{"compound": "Y4RuGa12", "space_group": "Im-3m", "method": "r²SCAN", "formation energy per atom [eV/atom]": -0.61}